First-principles data

[r2SCAN meta-GGA] Sc2MgAu4Ga in R-3m: bare Drude plasma energy = 4.78 eV, minimum unscreened plasma energy over polarizations = 4.62 eV, energy of the lowest plasmon mode = 11.64 eV, plasmonic quality factor −ε1/ε2 at 633 nm = 0.77, solar absorptance αs (opaque) = 32 %, visible light transmittance of a 10 nm film = 38 %